DFT results

crystal & space group & system & functional & remark & result \\
\hline
SiGeO4 & P21 & -3% biaxial strain in the (001) plane & PBE & - & largest Si–ligand distance in the first coordination shell 1.639 Å; strain perpendicular to the (001) plane 1.368 % \\
Ca2SSe & #187 & - & PBE+SOC & without LO-TO splitting & highest Γ-point phonon frequency 220 cm^-1 \\
CoMo & Pm-3m & - & PBEsol & - & theoretical density 9.899 g/cc; mean nearest-neighbour distance 2.565 Å; lattice constant a 2.962 Å; mean Co-site bond distance (CN = 8) 2.565 Å \\
YAl2InN4 & P2/m & - & PET-MAD-S 1.6 (machine-learned potential) & - & E_f -1.06 eV per atom \\
Ru2Co2PtSi10 & R3m & - & MACE-MPA-0 (machine-learned potential) & - & polycrystalline shear modulus in the Voigt-Reuss-Hill approximation 19.26 GPa; modulus of elasticity (Hill average) 55.58 GPa; elastic stiffness coefficient c11 189.9 GPa; elastic stiffness coefficient c12 134.1 GPa; elastic stiffness coefficient c13 148.6 GPa; elastic stiffness coefficient c33 227.0 GPa \\
ScGaP2O8 & #81 & -1% biaxial strain in the (001) plane & r2SCAN & doubtful & hole effective mass (harmonic mean over directions) 6.114 m_e \\
Ti4C3N & #221 & - & PET-OMAD-S (machine-learned potential) & - & E_f -1.23 eV per atom \\
SiSn & #8 & +3% biaxial strain in the (001) plane & PBEsol & - & lattice constant a 17.23 Å; unit cell dimension b 4.697 Å; c 8.441 Å; theoretical density 5.650 g/cc; mean nearest-neighbour distance 2.669 Å; minimum distance from Si to its nearest neighbors 2.469 Å \\
SnSi2Ge3 & #119 & -3% biaxial strain in the (001) plane & PBE & - & avg. in-plane stress (+ = tension) -3.930 GPa \\
Mg3Cd2ZnSe6 & #1 & P1 order with 50% unlike pairs & LDA & doubtful: it includes the strain energy of another functional's geometry & E_f -0.90 eV per atom \\
Ga5P3As2 & #160 & - & PET-OMat-S (machine-learned potential) & - & softest optical mode frequency at q = 0 (negative if unstable) 46.53 cm^-1 \\
LiFe2AgO6 & R32 & - & PBEsol & - & max. atomic spin moment m_s 2.036 μB \\